At the r2SCAN+rVV10 level, a Ca interstitial defect in tetragonal Ga₄SnSb₂Te (I4̄2m) (remark: may include the filling of a band) shows a binding energy of one added Ca atom of -0.37 eV and a voltage for one added Ca atom of -0.19 V.

At the r2SCAN level, interstitial Ca in Gd3Y5O12 (P1) shows a binding energy of one added Ca atom of -3.10 eV, a voltage for one added Ca atom of -1.55 V, a volume that one added Ca atom takes up of 12.5 Å³ and a change of the cell's net moment with one Ca atom added of 0.00 μB.